Calculated properties

CS₁₄ [R3̄m, No. 166] by DD-r2SCANH => theoretical Eg^dir 4.770 eV, median optical transition energy 8.659 eV
C₁₀H₄Br₄N₂ [Cc, No. 9], at 2 GPa by r2SCAN+D3(BJ)-ATM => theoretical energy band gap 3.27 eV
BiSbSe2Te [R-3m] by r2SCAN+rVV10 (remark: doubtful: it includes the strain energy of another functional's geometry) => heat of formation -0.26 eV per atom
nickel monosilicide [Pmmn, No. 59], +5.4% shear strain between [010] and [100] by r²SCAN => average nearest-neighbor distance 2.318 Å, shortest Si–X distance (X in the first shell) 2.318 Å, first-shell Si bond distance (max.) 2.429 Å
HfO₈SiTi₂ [Pmmn, No. 59], on the lattice of HfSn2SiO8 by AM05 => theoretical energy band gap 1.46 eV
CrPd12 [Im-3] by PBEsol (remark: not the ground state; without LO-TO splitting) => top zone-centre optical mode 225 cm^-1
Zn4SSe3 [Amm2], -1.5% uniaxial strain along [010], other dimensions held by r²SCAN => me* 0.15 m_e
Co₆FeV [P6̄m2, No. 187] by rVV10 (remark: doubtful) => density of states N(E) averaged over approximately EF ± 0.2 eV 1.223 states/eV per atom, electron spin polarization in an energy window around EF -40.28 %, highest spin moment of any atom 2.250 μB